[DFT (PBE)] zirconium titanate in P2/c, #13, (001) face, 10.3-Å-thick slab: VBM depth below vacuum = 6.19 eV
[DFT (r2SCAN)] Ga1 In1 O3 in R-3, #148, (0001) face, 4.7-Å-thick slab: VBM depth below vacuum = 5.35 eV
[DFT (LDA)] tin monoxide in Pmn21, #31, two-dimensional crystal, 2 monolayers: VBM depth below vacuum = 5.47 eV [lab value: SnO (P4/nmm): ionisation energy 4.65 eV (film, p-type, measured in air, photoelectron spectroscopy in air)]
[HSE06@PBE] monoclinic InSe in C2/m, sheet, 2 layers: VBM depth below vacuum = 5.83 eV
[hybrid DFT (HSE06)] Hf2 S5 Se1 Zr1, two-dimensional crystal: VBM depth below vacuum = 6.72 eV
[PW91] monoclinic hafnium oxide in P21/c, #14, (010) face, 10.4-Å-thick slab (remark: doubtful: the cell's symmetry or starting geometry may have kept it from a lower structure): VBM depth below vacuum = 3.76 eV
[optB88-vdW] WMoS2Se2 in Cm, sheet, 2 layers (remark: doubtful): VBM depth below vacuum = 5.38 eV
[DFT (PBEsol)] Mo1 Se4 W1 in Pmmn, #59, two-dimensional crystal, 3 monolayers: VBM depth below vacuum = 4.92 eV